3C-gallium phosphide, Mo incorporated on the Ga sublattice (MoGa), charge -1, no free-carrier scattering, 1e20 defects/cm³ / r²SCAN + T-matrix and Boltzmann transport (remark: this method missed its lab check on dopants that give free carriers; the defect's scattering is probably a little low) / lattice thermal conductivity κ_L at 200 K 123 W/m-K / lattice thermal conductivity κ_L at 400 K 59.4 W/m-K / lattice thermal conductivity κ_L at 600 K 37.7 W/m-K
the gas-phase ligand exchange WCl6 + SiH3N(CH3)2 → W(N(CH3)2)Cl5 + SiH3Cl / transition-state theory with Eckart tunneling on r²SCAN-D4//ωB97X-D3(BJ) (remark: not checked against measurements; part of the path wasn't followed, so the barrier may be higher) / log10(k_∞/cm³ molecule⁻¹ s⁻¹) at 100 °C -31.9 / log10(k_∞/cm³ molecule⁻¹ s⁻¹) at 200 °C -28.6 / log10(k_∞/cm³ molecule⁻¹ s⁻¹) at 300 °C -26.4 / log10(k_∞/cm³ molecule⁻¹ s⁻¹) at 400 °C -24.8
corundum (alumina), Ru interstitial (Ruᵢ), charge -2 / r2SCAN / Bader charge of one O atom 1.0 Å from the defect center -1.55 e / Bader charge of one Al atom 1.8 Å from the defect center 2.41 e / Bader charge of one Al atom 2.0 Å from the defect center 2.43 e / Bader charge of one Al atom 2.1 Å from the defect center 2.47 e / Bader charge of one Al atom 2.5 Å from the defect center 2.38 e / Bader charge of one O atom 2.6 Å from the defect center -1.68 e
a-In-Ga-O (cation ratio In:Ga = 1:5), Ga atom (neighbours O at 1.86, 1.87, 1.87 and 1.88 Å; nearest metal Ga at 3.04 Å; 2.17 Å from the defect) at an O vacancy holding one H (charge 0; as H on metal; the missing O was bonded to 3 Ga; nearest metals Ga at 1.7 Å, Ga at 1.9 Å, Ga at 2.2 Å, In at 3.1 Å and Ga at 3.4 Å) / HSE06 on r²SCAN geometries (remark: not checked against measurements; a learned potential made the glass; this method's Ga and In couplings were 30 to 70% too small in two measured radicals; the isotropic part lacks core polarization; this form is never the stable one in HSE06) / a_iso for ⁶⁹Ga 28.1 MHz / smallest-magnitude principal value of the ⁶⁹Ga hyperfine tensor 27.6 MHz / ⁶⁹Ga hyperfine coupling A_yy (intermediate-magnitude principal value) 28.1 MHz / ⁶⁹Ga hyperfine tensor eigenvalue of greatest magnitude 28.6 MHz
HCl_ad → Cl_ad + H_ad on MoSi₂(112) (tetragonal, Si termination, preadsorbed N at 9.7 nm⁻²), 1.24 nm² cell / harmonic transition-state theory on rev-vdW-DF2 (remark: this method missed its lab check on clean surfaces' barriers; the surface itself rearranges; the layer rearranges into a lower form than its reference; the layer has a lower arrangement that the search missed; the barrier may be too high, as the path starts above the reactants' lowest state; may include a further rebuilding of the surface) / lg(k_rev/s⁻¹) at 300 °C, site-normalised, unit coverages -8.9
(CH₃)₂NNH₂* → N(CH₃)₂* + NH₂* on W(110) / harmonic transition-state theory on r²SCAN+rVV10//rev-vdW-DF2 (remark: the same calculation in rev-vdW-DF2 missed its lab check on barriers) / log10 k_fwd (s⁻¹) at 200 °C 9.8 / log10 k_fwd (s⁻¹) at 300 °C 10.4 / log10 k_fwd (s⁻¹) at 400 °C 10.9 / lg(k_rev/s⁻¹) at 300 °C, site-normalised, unit coverages -12.7 / log₁₀ of the surface reaction probability per collision from the gas phase at 300 °C 0.0
contact between two (001) faces of C54-phase TiSi₂ with 6.8 interfacial boron atoms per square nanometer, listed from the bottom up, close-packed rows parallel, with a the shortest axis and c the longest / LAK + Landauer transport (remark: the same calculation in r2SCAN missed its lab check on sharp joins of pure metals; an idealized interface; a lower structure may exist) / area-normalized resistance 2.00 fΩ m² / mean reflection coefficient for electrons 52.1 % / Landauer G/A 0.2599 ×10¹⁵ S/m²
amorphous In-Ga-Zn oxide (In:Ga:Zn = 5:1:3), metal with the most spin at an O vacancy (charge +1) / HSE06 on r²SCAN geometries (remark: not checked against measurements; a learned potential made the glass; the isotropic part lacks core polarization; such forms are almost never the stable ones; most sites may ionize in a larger cell) / isotropic ⁶⁷Zn hyperfine coupling (mean over 4 sites where that is Zn) 315 MHz / isotropic ⁶⁷Zn hyperfine coupling (lowest of 4 sites where that is Zn) 249 MHz / isotropic ⁶⁷Zn hyperfine coupling (highest of 4 sites where that is Zn) 393 MHz / scatter (1σ) of the isotropic ⁶⁷Zn hyperfine coupling (over 4 sites where that is Zn) 75 MHz